Computed values

formula	space group	system	theory	remark	result
Tl<sub>4</sub>SiC<sub>4</sub>	P6<sub>3</sub>mc	-	DFT-PBEsol	-	density of states within about 0.4 eV of the Fermi level 0.205 states/eV per atom; shear modulus (Hill average) 27.47 GPa; Young's modulus (Hill average) 74.41 GPa; elastic constant C11 148.5 GPa; elastic constant C12 92.27 GPa; elastic constant C13 46.60 GPa
MnSe (manganese monoselenide)	Cmcm	lattice fixed to that of TiSe	DFT-PBEsol	-	density of states within about 0.4 eV of the Fermi level 0.928 states/eV per atom; spin polarisation near the Fermi level -13.69 %; largest spin moment on one atom 3.435 μB
AlGa<sub>4</sub>Fe	I4/mcm	[110] axis strained uniaxially by +3%	DFT (r2SCAN)	-	density of states within about 0.4 eV of the Fermi level 0.397 states/eV per atom; spin polarisation near the Fermi level -33.61 %; largest spin moment on one atom 1.603 μB
Sc<sub>2</sub>Ca<sub>3</sub>O<sub>7</sub>	I4/mmm	lattice fixed to that of Ba<sub>3</sub>Sc<sub>2</sub>O<sub>7</sub>	DFT-PBEsol	doubtful: the average over energy may be far from the value at the Fermi level itself, and can even change the other way	density of states within about 0.4 eV of the Fermi level 0.940 states/eV per atom